First-principles data

At the HSE level, Zr-site Cd (Cd_{Zr}) in Zr3Zn3N (No. 227) (1 in 12) shows a mean density of states in a window of roughly ±0.4 eV centred on EF of 0.460 states/eV per atom.
At the rev-vdW-DF2 level, a two-dimensional crystal of SnGeS2Se2 (No. 8) (1 layer) shows a reciprocal of the direction-averaged inverse hole effective mass of 0.628 m_e.
According to WC, Cd3HgSeS3 (No. 38) has a reciprocal of the direction-averaged inverse hole effective mass of 0.165 m_e and a mixing enthalpy with respect to Amm2 Cd3HgS4 and Amm2 Cd3HgSe4 of 3.558 meV/atom.
At the HSE level, the (001) surface of CmAs (Fm-3m) (5.8 Å film) shows a mean density of states in a window of roughly ±0.2 eV centred on EF of 0.069 states/eV per atom, an electron spin polarization in an energy window around EF of 72.58 % and a maximum site-projected spin moment of 6.810 μ_B.
According to EAM (force field), Ag7AuAl6 (No. 38) (remark: doubtful: the cell and its end members may not have kept one structure) has a mixing enthalpy with respect to I4/mmm Au4Al3 and I4/mmm Ag4Al3 of -1.294 meV/atom.
According to PET-OMat-S (machine-learned potential), U4Sb4Bi3As (No. 121) has a K0 of 70 GPa.
At the GGA-PBEsol level, MnPdNiGa (No. 119) shows a K0 of 175 GPa.
According to DD-r²SCANH, neutral antisite Te on the Se sublattice (Te_{Se}) in PbCd3SeTe3 (No. 25) (32-atom cell) has a calculated maximum gap around the Fermi energy of 1.990 eV and a calculated E_gap (HOMO-LUMO) of 1.990 eV.
According to r²SCAN, a neutral O vacancy in KCdCO3F (P-6c2) (42-atom cell) has an average outward displacement of the defect's nearest neighbors of -0.234 angstrom and a max. displacement of host atoms of 0.676 angstrom.
At the GGA-PBEsol level, Co-site Fe (Fe_{Co}) in Mg2Co3Ga (No. 166) (1 in 12) shows an a-axis length of 4.868 angstrom, a lattice constant c of 11.86 angstrom, an average nearest-neighbor distance at the 6-coordinate dopant site of 2.429 angstrom and a volume change per atom of 0.289 %.
According to LAK, Mg3CdHgSeTe4 (No. 8) (remark: doubtful: it includes the strain energy of another functional's geometry) has a formation energy of -0.74 eV atom⁻¹.
At the GGA-PBEsol level, the (100) face of Al5P2AsSb2 (No. 44) (4.1 Å film) shows a calculated Eg^dir of 1.825 eV.